First-principles data

| Compound | Case | Functional | Remark | Ligand-uptake reaction energy [eV] |
|---|---|---|---|---|
| LaF3(0001) | reaction La* + F* + CH3SH(g) → La(SCH3)* + HF(g) at a top La atom (originally bonded to 9 F), cell area 1.33 nm² | HSE06-D3(BJ)//r2SCAN+rVV10 | not checked against measurements | 0.42 |
| α-AlF3(01-12) with one added AlF3 unit | reaction Al(PMe3)* + PMe3(g) → Al(PMe3)2* at the added Al atom (originally bonded to 5 F), 1.92 nm² cell | ωB97M-V//r2SCAN+rVV10 | not checked against measurements; a state may be metastable | -1.37 |
| fluorinated anatase TiO2(101), with 10.3 F per nm² | reaction Ti* + F* + Hhfac(g) → Ti(hfac)* + HF(g) at a top Ti atom (originally bonded to 4 O and 2 F), 1.16 nm² cell | RPBE//r2SCAN+rVV10 | not checked against measurements | 1.32 |
| fluorinated wurtzite ZnO(10-10) with 11.9 F/nm² | reaction Zn(NH2)* + F* + NH3(g) → Zn(NH2)2* + HF(g) at a top Zn atom (originally bonded to 4 F and 1 O), cell area 1.34 nm² | rev-vdW-DF2//r2SCAN+rVV10 | not checked against measurements; the surface is metastable, as it has a lower form | 0.26 |
| fluorinated α-Al2O3(0001), with 10.2 F per nm² | reaction Al(OCH3)* + F* + CH3OH(g) → Al(OCH3)2* + HF(g) at a top Al atom (originally bonded to 3 F and 3 O), in a rebuilt form of the surface, 1.37 nm² cell | r2SCAN+rVV10 | not checked against measurements; the starting site has a lower form; the surface has many rebuilt forms, and lower ones may exist | -0.13 |
| β-Si3N4(0001) with 6.0 F and 6.0 NH per nm² | reaction Si* + F* + HNMe2(g) → Si(NMe2)* + HF(g) at a top Si atom (originally bonded to 3 N and 1 F), 1.50 nm² cell | r2SCAN+rVV10 | not checked against measurements | 0.99 |
| fluorinated Y2O3(111) surface of the bixbyite phase at a F coverage of 3.1 nm⁻² | reaction Y* + F* + Al(CH3)3(g) → Y(CH3)* + AlF(CH3)2(g) at a top Y atom (originally bonded to 3 O and 3 F), cell area 1.94 nm² | rev-vdW-DF2//r2SCAN+rVV10 | not checked against measurements | 0.88 |
| fluorinated In2O3(111) surface of the bixbyite phase at a F coverage of 3.4 nm⁻² | reaction In(CH3)2* + F* + CH4(g) → In(CH3)3* + HF(g) at a top In atom (originally bonded to 3 O and 3 F), cell area 1.78 nm² | ωB97M-V//r2SCAN+rVV10 | not checked against measurements; a state may be metastable | 2.36 |
| surface-fluorinated β-Ga2O3(010), 11.6 F nm⁻² | reaction Ga(CH3CN)* + CH3CN(g) → Ga(CH3CN)2* at a top Ga atom (originally bonded to 3 F and 2 O), cell area 1.37 nm² | HSE06-D3(BJ)//r2SCAN+rVV10 | not checked against measurements; a state may be metastable; the surface is metastable, as it has a lower form | -0.33 |
| InF3(01-12) | reaction InBr2* + F* + HBr(g) → InBr3* + HF(g) at a top In atom (originally bonded to 6 F), cell area 1.17 nm² | HSE06-D3(BJ)//r2SCAN+rVV10 | not checked against measurements; a state may be metastable | -0.17 |
| SrF2(111) | reaction Sr* + F* + H(Me2amd)(g) → Sr(Me2amd)* + HF(g) (Me2amd = N,N'-dimethylacetamidinate) at a top Sr atom (originally bonded to 7 F), 1.29 nm² cell | ωB97M-V//r2SCAN+rVV10 | not checked against measurements | 1.39 |
| α-cristobalite SiO2(101) with 4.9 F atoms per nm² | reaction Si* + F* + Al(CH3)3(g) → Si(CH3)* + AlF(CH3)2(g) at a top Si atom (originally bonded to 3 O and 1 F), cell area 1.63 nm² | rev-vdW-DF2//r2SCAN+rVV10 | not checked against measurements | -0.82 |